Calculated properties

Crystal  Case  Theory  A({100})/A_total from the Wulff construction [%]
L21 YCu2In  face: (1 0 0)  r2SCAN  17